Calculated properties

Calculations on Au4C3 (R-3m) with PET-OMat-S (machine-learned potential) (remark: doubtful: it relaxed to a cell whose proportions differ from the given one's by over 8%) yield a lowest zone-center optical phonon frequency (negative if imaginary) of -63.72 1/cm.
With PET-MAD-S 1.6 (machine-learned potential), we obtain for 1T-RhTe2 (P-3m1) (+1.2% biaxial strain in the (0001) plane) a lowest zone-center optical phonon frequency (negative if imaginary) of 102.7 1/cm.